Simulation summary

formula, space group, case, theory, remark, result
TaRuCoGa, P4/nmm, -, DFT-PBEsol, -, density 12.64 g/cm³; mean distance to the nearest neighbour 2.575 Å
PF3, "Ama2, orthorhombic", -, G0W0+BSE, -, binding energy of the lowest direct exciton 2.914 eV; energy of the lowest bright exciton 7.858 eV; onset of strong absorption (10 per μm) 7.645 eV; reflectance at 589 nm 2.674 %; refractive index at 589 nm 1.391; refractive index at 193 nm 1.571
niobium tungsten molybdenum sulfide (NbWMoS6), "P3m1, trigonal", uniaxial strain ε = -1.5% along [11-20], rVV10, -, volume 19 Å³/atom
Cr3Cu2SbS8, "R-3m, rhombohedral", -, PBEsol+DMFT, -, largest lasting moment of a d shell in the paramagnet 3.085 μB; largest instantaneous moment of a d shell 3.319 μB
hafnium zirconium vanadium nitride (Hf2ZrVN4), "Pmmm, orthorhombic", -, DFT-r2SCAN, -, longest distance from V to its first shell of neighbours 2.243 Å
C2H12Ga2N2, "P2_1/c, monoclinic", -, rVV10, doubtful, hole mass (harmonic mean over directions) 2.193 m_e
CrRhPtPd intermetallic, "P4mm, tetragonal", +1.5% (100) biaxial strain, MACE-MPA-0 (machine-learned potential), -, volume 15 Å³/atom
CoNiGe2Si2, R3m, at 5 GPa, DFT-r2SCAN, -, density of states within about 0.2 eV of the Fermi level 0.187 states/eV per atom